Cr3Fe2Pt in P3m1
functional: DFT (PBEsol)
total magnetic moment per atom: 0.04 μ_B/atom

CrFCl₂ in Immm, biaxial ε∥ = +1%, (001) plane
functional: vdW-DF-C09
total magnetic moment per atom: 0.75 μ_B/atom

NaMnSb2 in P4/nmm
functional: DFT-LDA
remark: doubtful: it relaxed to a cell whose proportions differ from the given one's by over 8%
total magnetic moment per atom: 0.00 μ_B/atom

BaCaMnO4 in I4mm, +1.5% uniaxial strain along [001], other dimensions held
functional: r2SCAN+rVV10
total magnetic moment per atom: 0.00 μ_B/atom

VSn₃S₇Se in P3m1
functional: rVV10
total magnetic moment per atom: 0.08 μ_B/atom

Co₂VSi₂ in I4/mmm, at the lattice parameters of Co₂ZrSi₂
functional: WC
total magnetic moment per atom: 0.26 μ_B/atom

MnFeGe in Pmmn
functional: DFT-LDA
total magnetic moment per atom: 1.48 μ_B/atom

dicobalt boride (Co₂B) in I4/mcm, -1% strain applied along the [110] axis
functional: SOGGA11
total magnetic moment per atom: 0.65 μ_B/atom
experiment: unstrained Co2B (Al2Cu type, I4/mcm): saturation moment per atom = 0.507 μB (bulk magnetic measurements)

MnZnS₂ in P3m1, antiferromagnetic order between adjacent (101̄1) planes
functional: DFT (r2SCAN)
total magnetic moment per atom: 0.00 μ_B/atom

Co₃Pt₄Cu₅ in P3m1, -1.5% strain applied along the [112̄0] axis
functional: DFT (r2SCAN)
total magnetic moment per atom: 0.51 μ_B/atom

Co₇Al in Fm3̄m
functional: DFT (PBEsol)
total magnetic moment per atom: 1.18 μ_B/atom

Co₃Ga in Immm
functional: TASK
total magnetic moment per atom: 1.31 μ_B/atom

Co₂Ag₃Al₃ in P4/mmm
functional: DFT-LDA
total magnetic moment per atom: 0.08 μ_B/atom

Cu₃GeO₄ in I4̄2m
functional: DFT-LDA
total magnetic moment per atom: 0.12 μ_B/atom

VSTe in I2₁2₁2₁, at the lattice parameters of SnSTe
functional: DFT (PBEsol)
total magnetic moment per atom: 0.33 μ_B/atom

IrCoAl₂ in P4/mmm, biaxial ε∥ = +2%, (001) plane
functional: SCAN
total magnetic moment per atom: 0.11 μ_B/atom

Co₂Pt in P3̄m1
functional: DFT (PBEsol)
total magnetic moment per atom: 1.23 μ_B/atom

BaCo₂Ge in P6₃/mmc, at a pressure of 6 GPa
functional: PBEsol+SOC
remark: doubtful
total magnetic moment per atom: 0.29 μ_B/atom

Co₄NiPd₃ in R3̄m
functional: TM
total magnetic moment per atom: 1.11 μ_B/atom

Pt₄PdNi₅ in P4/mmm
functional: DFT (PBEsol)
total magnetic moment per atom: 0.52 μ_B/atom

Mo3Co4Sn2 in P-3m1, +2.25% shear strain between [1-100] and [0001]
functional: WC
total magnetic moment per atom: 0.66 μ_B/atom

Ti₂Ag₃ in I4/mmm, at a pressure of 5 GPa
functional: hybrid DFT (HSE06)
total magnetic moment per atom: 0.46 μ_B/atom

MnFe₅PtCo in Amm2, at a pressure of 7.5 GPa
functional: WC
total magnetic moment per atom: 2.11 μ_B/atom

gamma′-Ni3Al in Pm-3m, +2% biaxial strain in the (001) plane, other dimensions held
functional: DFT (PBEsol)
total magnetic moment per atom: 0.18 μ_B/atom
experiment: unstrained Ni3Al (L12, Pm-3m): saturation moment per atom = 0.0575 μB

W2CrTe4Se2 in P3m1
functional: TASK
total magnetic moment per atom: 0.23 μ_B/atom

ThCr2Si2-type NpCo₂Si₂
functional: r2SCAN+SOC
remark: not the ground state
total magnetic moment per atom: 0.74 μ_B/atom

Co₈Fe₄AlSi₃ in Pm3̄m, biaxial ε∥ = -1.5%, (001) plane
functional: DFT (PBEsol)
total magnetic moment per atom: 1.29 μ_B/atom

Mn₃P in P6₃22
functional: DFT (PBEsol)
remark: not the ground state
total magnetic moment per atom: 1.30 μ_B/atom

TiCo in Pm3̄m, biaxial ε∥ = +1%, (110) plane
functional: rev-vdW-DF2
total magnetic moment per atom: 0.33 μ_B/atom

iron diboride (FeB₂) in P6/mmm
functional: DFT-LDA
total magnetic moment per atom: 0.19 μ_B/atom

InFeB₂O₆ in R3̄, spin spiral, turn angle 120°
functional: hybrid DFT (HSE06)
total magnetic moment per atom: 0.00 μ_B/atom

RaMnTeO6 in P312, at 6 GPa
functional: LAK
total magnetic moment per atom: 0.33 μ_B/atom